First-principles data

With r2SCAN meta-GGA, we obtain for Sc<sub>3</sub>BiSeS<sub>5</sub> (P2<sub>1</sub>/m) a lattice parameter a of 10.83 Å, a b lattice parameter of 3.851 Å, a cell length c of 10.95 Å, a ρ of 4.492 g/cc, an average nearest-neighbor distance of 2.620 Å and a β (conventional cell) of 109.4 deg.

Calculations on AuPAs (P213) with DFT (PBEsol) (remark: without LO-TO splitting) yield a highest optical phonon frequency at Γ of 325 1/cm.

Calculations on Au<sub>2</sub>Sn<sub>3</sub> (P6<sub>3</sub>/mmc) with SCAN (remark: doubtful: it includes the strain energy of another functional's geometry) yield a formation energy of -0.19 eV atom⁻¹.

With HISS, we obtain for Nb<sub>3</sub>AlN<sub>2</sub> (P6<sub>3</sub>/mmc) ((0001) in-plane biaxial strain of -1%) a mean atomic volume of 12.7 Å3/atom.

With PET-OMat-S (machine-learned potential), we obtain for AgLi8 (I4/mmm) a formation energy of -0.07 eV atom⁻¹.

When Ni3Fe (Pm-3m) is measured, the ordered moment is 3 μB (for Fe, ordered alloy, approximate value, neutron scattering). Calculations on Ni<sub>3</sub>Fe (Pmmm) with HSE06 hybrid DFT yield an electronic density of states near the Fermi level (within about 0.2 eV) of 0.382 states/eV per atom, a degree of spin polarisation around E<sub>F</sub> of -46.11 %, a largest atomic spin magnetic moment of 3.378 μ_B and an E − E(Pm-3m) of 91.68 meV atom⁻¹.

With PET-OMat-S (machine-learned potential), we obtain for RhCo6 (C2/m) a formation energy of 0.04 eV atom⁻¹.

With r2SCAN meta-GGA, we obtain for AgCuAl<sub>3</sub> (Imm2) a calculated E<sub>gap</sub> of 0.00 eV.